Calculated properties

Formula, System, Functional, Remark, Final kinetic energy of the remaining atoms after 331 fs [eV], "Change in potential energy ΔU at the end of the trajectory, t = 331 fs [eV]", Accumulated damping loss E_damp to the surrounding solid at the last time step (t = 331 fs) [eV]
rearranged form of amorphous Si3N4 with F and NH, "one impact of a neutral 25 eV Cl atom, incident along the normal, on a line that passes 1.77 Å from H 0.7 Å above the top and 1.30 Å from N at the top, slab at 0 K", r2SCAN molecular dynamics, "one trajectory, not a mean; a learned potential made the glass", 9.09, 6.30, 9.95